First-principles data

[HSE06+D4] CuGaSiO4 (Cc), (001)-plane biaxial strain: +3%: calculated energy gap = 1.87 eV